First-principles data

Compound, Space group, System, Theory, Remark, Result
TaAsBr, "R3m, no. 160", "2D sheet, 2-layer slab", PBE+D3(BJ), -, cleavage energy 0.7 J/m²
AgCoAl(100) surface, "I4mm, no. 107", 4.3 Å thick, PBEsol, -, calculated band gap 0.0 eV
GaAl₅As₆(100) surface, "C2/m, no. 12", 13.4 Å thick, LDA, doubtful, density of states within about 0.2 eV of the Fermi level 0.264 states/eV per atom
NbW2Si6, C2/m, -, PBE, -, density of states within about 0.2 eV of the Fermi level 0.277 states/eV per atom
FeSbO₄, "F222, no. 22", "neutral oxygen monovacancy (V(O)) (next to 2 Fe and 1 Sb), 36-atom supercell", PBE, -, net spin moment of the cell 0.000 μB; largest spin moment on one atom 3.588 μB
Re₂AlB₂(110) surface, "Cmmm, no. 65", 11.7 Å thick, r²SCAN, -, mean distance to the nearest neighbour 2.092 Å; distance between the film's outermost nuclei 10.56 Å; shortest distance between two atoms 1.794 Å
HfW(110) surface, "Pm-3m, no. 221", 11.6 Å thick, LDA, -, density of states within about 0.2 eV of the Fermi level 1.352 states/eV per atom
WS₃, "P4/ncc, no. 130", "2D sheet, 3-layer slab", PBE+rVV10L, -, ionization potential 5.8 eV